NiO in Fm-3m, neutral O vacancy, O-rich; r2SCAN+U; change of net moment 0.0 μB